Computed values

Calculations on BaMg6Zn2 (P4/mmm) with r2SCAN meta-GGA yield a field gradient Vzz (Ba) of 4.50 ×10²¹ V/m², a field gradient's asymmetry (Ba) of 0.00, a quadrupole coupling size (Ba) of 25.7 MHz, a highest NQR line (Ba) of 12.8 MHz, a field gradient Vzz (Zn) of -0.66 ×10²¹ V/m² and a field gradient's asymmetry (Zn) of 0.00.
Calculations on Ti2Nb2Co (I4/mmm) with r2SCAN meta-GGA yield a quadrupole coupling size (Nb) of 13.5 MHz, a highest NQR line (Nb) of 2.25 MHz, a field gradient Vzz (Co) of -4.37 ×10²¹ V/m², a field gradient's asymmetry (Co) of 0.00, a quadrupole coupling size (Co) of 44.4 MHz and a highest NQR line (Co) of 9.52 MHz.
With r2SCAN meta-GGA, we obtain for Sr3U4N9 (R3) a volume of 16.4 Å³/atom.
With r2SCAN meta-GGA, we obtain for Zr2Nb4Ga3C3 (C2/c) a mean Bader charge (Zr) of 1.62 e, a mean Bader charge (Nb) of 1.26 e, a mean Bader charge (Ga) of -0.82 e and a mean Bader charge (C) of -1.94 e.
With r2SCAN+rVV10, we obtain for C14H9Cl2NO5 (P-1) a mean electron effective mass of 39.00 m_e.
With r2SCAN+U, we obtain for CdMnPuO6 (P-31c) an other spins edge below the valence band top of 0.62 eV and an other spins edge above the conduction band bottom of 0.85 eV.
Calculations on Mg6RhAu5 (Cmmm) with r2SCAN meta-GGA yield a unscreened plasma energy of free electrons of 7.16 eV, a least unscreened plasma energy over polarisations of 6.79 eV, a plasmonic quality −ε1/ε2 at 633 nm of 1.1, a sunlight absorbed by an opaque piece of 20 %, a daylight through a 10 nm film of 24 % and a width of hyperbolic range of 0.00 eV.
With r2SCAN shifted to the HSE06 gap, we obtain for Ca11Fe2N10 (Cm) a refractive index at long wavelengths of 2.34, an electronic permittivity of 5.45, a refractive index at 589 nm of 2.69, a birefringence at long wavelengths of 0.203, a birefringence at 589 nm of 0.354 and an onset of direct absorption at 1 per μm of 2.09 eV.
With r2SCAN meta-GGA, we obtain for Sc2Mg2Ni3 (R-3m) a nearest neighbours (Sc–Ni) of 2.54 Å and a nearest neighbours (Mg–Ni) of 2.64 Å.
With r2SCAN+rVV10 shifted to the HSE06 gap, we obtain for CsC6HO4Cl2·2H2O (P21/c) a refractive index at 589 nm (at 52° from c) of 1.89, a refractive index at 589 nm (at 25° from a) of 2.29 and a refractive index at 589 nm (along b) of 2.44.
With r2SCAN meta-GGA, we obtain for MgZn2Ga (P4/mmm) a shear modulus of 26.0 GPa, a Young's modulus of 69.3 GPa, a Poisson ratio of 0.33, a density of 5.75 g/cm³, a hydrostatic bulk modulus of 68.2 GPa and a universal anisotropy index of 0.77.
With r2SCAN meta-GGA, we obtain for Y8Ge5Sb (I-4) a bulk modulus of 70 GPa.